LDA predicts that aluminum tetraoxycarbide in Cmc2_1 (+1% (001) biaxial strain) has an average high-frequency dielectric constant of 3.359 and a zero-frequency electronic refractive index (directional average) of 1.833. Measurements on unstrained Al4CO4 (orthorhombic) find a refractive index of 1.985 (at 589 nm, least principal value).
r²SCAN+D3(BJ)-ATM predicts that ZnCdP4 in Pc has an average high-frequency dielectric constant of 8.967 and a zero-frequency electronic refractive index (directional average) of 2.994.
SOGGA gives magnesium orthostannate in Pbam an average high-frequency dielectric constant of 3.600 and a zero-frequency electronic refractive index (directional average) of 1.897.
PBEsol gives ZnLiNaSe2 in Cm (remark: doubtful) an average high-frequency dielectric constant of 5.795 and a zero-frequency electronic refractive index (directional average) of 2.407.
PBEsol gives ZnAlGaSe3Te in P1 an average high-frequency dielectric constant of 7.922 and a zero-frequency electronic refractive index (directional average) of 2.815.
r²SCAN predicts that SnCaF6 in Fm-3m has an average high-frequency dielectric constant of 1.837, a zero-frequency electronic refractive index (directional average) of 1.355 and a birefringence n_∥ − n_⊥ relative to the optic axis of 0.000.
AM05 gives YHOSe in P2_1/m an average high-frequency dielectric constant of 5.544 and a zero-frequency electronic refractive index (directional average) of 2.355.
PBEsol predicts that Mg2AgInSe4 in I-42m (remark: doubtful) has an average high-frequency dielectric constant of 6.709, a mean phonon thermal conductivity κ_ph at a temperature of 300 K of 2.281 W m-1 K-1, a basal-plane (⊥ c) lattice thermal conductivity at room temperature of 2.393 W m-1 K-1, a c-axis phonon thermal conductivity κ_ph at room temperature of 2.057 W m-1 K-1, an isotopically pure lattice thermal conductivity κ_pure at room temperature, averaged over x, y and z of 2.304 W m-1 K-1 and a zero-frequency electronic refractive index (directional average) of 2.590.